ωB97X-D3(BJ) predicts that gaseous IrMeCl (name: chloro(methyl)iridium) (remark: a ground state's spin is unsure) has a Hirshfeld charge on the Ir atom of 0.20 e, a Hirshfeld charge on the methyl ligand of -0.01 e, a Hirshfeld charge on the Cl atom of -0.20 e, a Hirshfeld spin population on the Ir atom of 0.99, a Hirshfeld spin population on the methyl ligand of 0.00 and a Hirshfeld spin population on the Cl atom of 0.01.
ωB97X-D3(BJ) gives gaseous IrCp(chd) (name: (1,3-cyclohexadiene)(cyclopentadienyl)iridium) a Hirshfeld charge on the Ir atom of 0.15 e, a Hirshfeld charge on the cyclopentadienyl ligand of -0.02 e and a Hirshfeld charge on the 1,3-cyclohexadiene ligand of -0.13 e.
ωB97X-D3(BJ) gives gaseous Ir(allyl)⁺ (doublet, cation of: (allyl)iridium) a Hirshfeld charge on the Ir atom of 0.61 e, a Hirshfeld charge on the allyl ligand of 0.40 e, a Hirshfeld spin population on the Ir atom of 1.00 and a Hirshfeld spin population on the allyl ligand of 0.01.
ωB97X-D3(BJ) predicts that gaseous IrCp(CO)(py)⁺ (doublet, cation of: carbonyl(cyclopentadienyl)(pyridine)iridium) has a Hirshfeld charge on the Ir atom of 0.20 e, a Hirshfeld charge on the cyclopentadienyl ligand of 0.32 e, a Hirshfeld charge on the carbonyl ligand of 0.07 e, a Hirshfeld charge on the pyridine ligand of 0.41 e, a Hirshfeld spin population on the Ir atom of 0.56 and a Hirshfeld spin population on the cyclopentadienyl ligand of 0.28.
ωB97X-D3(BJ) predicts that gaseous IrCp(CO)(PH3)⁻ (doublet, anion of: carbonyl(cyclopentadienyl)(phosphine)iridium) (remark: the ion is at best metastable) has a Hirshfeld charge on the Ir atom of -0.10 e, a Hirshfeld charge on the cyclopentadienyl ligand of -0.53 e, a Hirshfeld charge on the carbonyl ligand of -0.32 e, a Hirshfeld charge on the phosphine ligand of -0.05 e, a Hirshfeld spin population on the Ir atom of 0.48 and a Hirshfeld spin population on the cyclopentadienyl ligand of 0.22.
ωB97X-D3(BJ) predicts that gaseous Ir(allyl)⁻ (doublet, anion of: (allyl)iridium) has a Hirshfeld charge on the Ir atom of -0.51 e, a Hirshfeld charge on the allyl ligand of -0.49 e, a Hirshfeld spin population on the Ir atom of 0.89 and a Hirshfeld spin population on the allyl ligand of 0.11.
ωB97X-D3(BJ) gives gaseous Ir(CO)2(NO)⁻ (doublet, anion of: dicarbonyl(nitrosyl)iridium) a Hirshfeld charge on the Ir atom of -0.16 e, a Hirshfeld charge on each carbonyl ligand of -0.22 e, a Hirshfeld charge on the nitrosyl ligand of -0.39 e, a Hirshfeld spin population on the Ir atom of -0.08, a Hirshfeld spin population on each carbonyl ligand of 0.13 and a Hirshfeld spin population on the nitrosyl ligand of 0.82.
ωB97X-D3(BJ) predicts that gaseous IrO2(OH)2⁺ (singlet, cation of: dihydroxodioxoiridium) has a Hirshfeld charge on the Ir atom of 1.00 e, a Hirshfeld charge on each lone O on the central Ir of -0.07 e, a least positive Hirshfeld charge on one hydroxo ligand of 0.07 e and a most positive Hirshfeld charge on one hydroxo ligand of 0.08 e.
ωB97X-D3(BJ) predicts that gaseous Ir(PF3)3 (name: tris(trifluorophosphine)iridium) has a Hirshfeld charge on the Ir atom of -0.19 e, a least positive Hirshfeld charge on one trifluorophosphine ligand of 0.06 e, a most positive Hirshfeld charge on one trifluorophosphine ligand of 0.07 e, a Hirshfeld spin population on the Ir atom of 0.62, a lowest Hirshfeld spin population on one trifluorophosphine ligand of 0.12 and a highest Hirshfeld spin population on one trifluorophosphine ligand of 0.13.
ωB97X-D3(BJ) gives gaseous IrF(NH2) (name: amidofluoroiridium) (remark: a ground state's spin is unsure) a Hirshfeld charge on the Ir atom of 0.16 e, a Hirshfeld charge on the F atom of -0.22 e, a Hirshfeld charge on the amido ligand of 0.07 e, a Hirshfeld spin population on the Ir atom of 0.93, a Hirshfeld spin population on the F atom of 0.09 and a Hirshfeld spin population on the amido ligand of -0.02.
ωB97X-D3(BJ) gives gaseous Ir(C2H4)⁺ (triplet, cation of: (ethylene)iridium) a Hirshfeld charge on the Ir atom of 0.69 e, a Hirshfeld charge on the ethylene ligand of 0.31 e, a Hirshfeld spin population on the Ir atom of 1.95 and a Hirshfeld spin population on the ethylene ligand of 0.06.
ωB97X-D3(BJ) gives gaseous IrH2Cl⁺ (doublet, cation of: chlorodihydridoiridium) a Hirshfeld charge on the Ir atom of 0.66 e, a Hirshfeld charge on each H atom of 0.09 e, a Hirshfeld charge on the Cl atom of 0.17 e, a Hirshfeld spin population on the Ir atom of 0.72, a Hirshfeld spin population on each H atom of 0.00 and a Hirshfeld spin population on the Cl atom of 0.28.
ωB97X-D3(BJ) predicts that gaseous IrMe(CO)2⁺ (doublet, cation of: dicarbonyl(methyl)iridium) has a Hirshfeld charge on the Ir atom of 0.44 e, a Hirshfeld charge on the methyl ligand of 0.09 e, a Hirshfeld charge on each carbonyl ligand of 0.23 e, a Hirshfeld spin population on the Ir atom of 0.98, a Hirshfeld spin population on the methyl ligand of 0.00 and a Hirshfeld spin population on each carbonyl ligand of 0.01.
ωB97X-D3(BJ) predicts that gaseous IrCp(py) (name: (cyclopentadienyl)(pyridine)iridium) has a Hirshfeld charge on the Ir atom of 0.16 e, a Hirshfeld charge on the cyclopentadienyl ligand of 0.02 e and a Hirshfeld charge on the pyridine ligand of -0.18 e.
ωB97X-D3(BJ) gives gaseous IrH(PF3)2⁻ (doublet, anion of: hydridobis(trifluorophosphine)iridium) a Hirshfeld charge on the Ir atom of -0.39 e, a Hirshfeld charge on the H atom of -0.16 e, a least positive Hirshfeld charge on one trifluorophosphine ligand of -0.24 e, a most positive Hirshfeld charge on one trifluorophosphine ligand of -0.20 e, a Hirshfeld spin population on the Ir atom of 0.68 and a Hirshfeld spin population on the H atom of 0.05.
ωB97X-D3(BJ) predicts that gaseous IrCp(NCMe)⁺ (doublet, cation of: (acetonitrile)(cyclopentadienyl)iridium) has a Hirshfeld charge on the Ir atom of 0.31 e, a Hirshfeld charge on the cyclopentadienyl ligand of 0.37 e, a Hirshfeld charge on the acetonitrile ligand of 0.32 e, a Hirshfeld spin population on the Ir atom of 0.66, a Hirshfeld spin population on the cyclopentadienyl ligand of 0.25 and a Hirshfeld spin population on the acetonitrile ligand of 0.09.
ωB97X-D3(BJ) gives gaseous Ir(O)H (name: hydridooxoiridium) a Hirshfeld charge on the Ir atom of 0.23 e, a Hirshfeld charge on the O atom of -0.21 e, a Hirshfeld charge on the H atom of -0.02 e, a Hirshfeld spin population on the Ir atom of 1.35, a Hirshfeld spin population on the O atom of 0.65 and a Hirshfeld spin population on the H atom of 0.00.